{"formula": "Fm-3m HfN(100)/I4/mmm Sr3Ti2O7(001) interface", "xc": "r2SCAN+rVV10", "remark": "this method failed a lab check: work of separation", "separation work [J/m2]": 1.35}
{"formula": "P63/mmc Mg(0001)/P63/mmc Pt2B(10-10) interface", "xc": "r2SCAN+rVV10", "separation work [J/m2]": 3.14, "shortest distance across the interface [Å]": 2.52, "work function of the film minus that of the substrate [eV]": -1.42}
{"formula": "I41/a ZrGeO4(001)/I41/a HfGeO4(001) interface", "xc": "r2SCAN+rVV10", "separation work [J/m2]": 2.83, "shortest distance across the interface [Å]": 2.25, "interface dipole potential [eV]": -0.180}
{"formula": "Pnnm FeSe2(010)/P212121 BaSiO3(001) interface, lattice match 2", "xc": "r2SCAN+rVV10", "separation work [J/m2]": 0.420, "shortest distance across the interface [Å]": 2.91, "interface dipole potential [eV]": 0.970}
{"formula": "Fm-3m SrS(100)/F-43m GaAs(110) interface", "xc": "r2SCAN+rVV10", "separation work [J/m2]": 0.340, "shortest distance across the interface [Å]": 2.38, "interface dipole potential [eV]": -1.21}
{"formula": "P21 HfZrO4(001) [ferroelectric hafnia (100)]/Fd-3m ZnAl2S4(100) interface", "xc": "r2SCAN+rVV10", "separation work [J/m2]": 1.04, "shortest distance across the interface [Å]": 1.83, "interface dipole potential [eV]": -0.930}
{"formula": "P213 PtAl(100)/P21/c MoO2(010) interface", "xc": "r2SCAN+rVV10", "separation work [J/m2]": 1.38, "shortest distance across the interface [Å]": 1.79, "work function of the film minus that of the substrate [eV]": -1.53}
{"formula": "P42/mnm GeO2(101) on I41/a SrAu2O4(110)", "xc": "r2SCAN+rVV10", "separation work [J/m2]": 2.06, "shortest distance across the interface [Å]": 1.82, "interface dipole potential [eV]": 1.72}
{"formula": "Fd-3m Bi2Ru2O7(100) on P4/nmm CaHCl(001)", "xc": "r2SCAN+rVV10", "remark": "this method failed a lab check: work of separation", "separation work [J/m2]": 0.245}
{"formula": "P4/nmm NdOBr(001) on F-43m TaRuSb(100)", "xc": "r2SCAN+rVV10", "separation work [J/m2]": 0.481, "shortest distance across the interface [Å]": 2.65, "interface dipole potential [eV]": -0.141}
{"formula": "I41/a HfGeO4(001) on Fm-3m LiCl(100)", "xc": "r2SCAN+rVV10", "separation work [J/m2]": 1.09, "shortest distance across the interface [Å]": 1.91, "interface dipole potential [eV]": 0.705}
{"formula": "P63/mmc MnAs(10-10) on Pn-3m Ag2O(110)", "xc": "r2SCAN+rVV10", "remark": "this method failed a lab check: work of separation", "separation work [J/m2]": 2.00}
{"formula": "Ibam Ba2ZnAs2(010)/Fm-3m MgO(100) interface", "xc": "r2SCAN+rVV10", "separation work [J/m2]": 0.488, "shortest distance across the interface [Å]": 2.98, "interface dipole potential [eV]": -0.0842}
{"formula": "Fm-3m Au(100)/P4/nmm PrOI(001) interface", "xc": "r2SCAN+rVV10", "remark": "this method failed a lab check: work of separation", "separation work [J/m2]": 0.437}
{"formula": "Fm-3m Pt(110)/R-3m Bi(01-12) interface, lattice match 3", "xc": "r2SCAN+rVV10", "separation work [J/m2]": 2.56, "shortest distance across the interface [Å]": 2.64, "work function of the film minus that of the substrate [eV]": 1.45}
{"formula": "Fm-3m Al(111)/I4/mcm KInTe2(110) interface, lattice match 2", "xc": "r2SCAN+rVV10", "remark": "this method failed a lab check: work of separation", "separation work [J/m2]": 0.268}
{"formula": "Fm-3m Ni(111)/I4/mmm VNi3(112) interface, lattice match 2", "xc": "r2SCAN+rVV10", "separation work [J/m2]": 5.21, "shortest distance across the interface [Å]": 2.44, "work function of the film minus that of the substrate [eV]": -0.249}
{"formula": "P63/mmc WSe2(0001)/F-43m AlSb(111)A interface, lattice match 2", "xc": "r2SCAN+rVV10", "separation work [J/m2]": 0.314, "shortest distance across the interface [Å]": 3.46, "interface dipole potential [eV]": -0.140}
{"formula": "R3m BaTiO3(11-20) on I-42d CuBSe2(101)", "xc": "r2SCAN+rVV10", "separation work [J/m2]": 0.956, "shortest distance across the interface [Å]": 1.34, "interface dipole potential [eV]": -1.66}
{"formula": "I4/mmm MoSi2(110)/F-43m ZnSe(110) interface", "xc": "r2SCAN+rVV10", "remark": "this method failed a lab check: work of separation", "separation work [J/m2]": 0.977}
{"formula": "F-43m AlSb(110)/Fm-3m MgO(100) interface, lattice match 2", "xc": "r2SCAN+rVV10", "separation work [J/m2]": 0.403, "shortest distance across the interface [Å]": 1.88, "interface dipole potential [eV]": 1.78}
{"formula": "Fm-3m Na2Te(111)/R-3m YOF(0001) interface", "xc": "r2SCAN+rVV10", "separation work [J/m2]": 0.256, "shortest distance across the interface [Å]": 2.32, "interface dipole potential [eV]": -0.0693}
{"formula": "Fm-3m Cu(111) on P63mc MgTe(10-10)", "xc": "r2SCAN+rVV10", "remark": "this method failed a lab check: work of separation", "separation work [J/m2]": 1.13}
{"formula": "Pm-3m NiAl(110)/C2/c GdNbO4(110) interface, lattice match 3", "xc": "r2SCAN+rVV10", "remark": "this method failed a lab check: work of separation", "separation work [J/m2]": 1.01}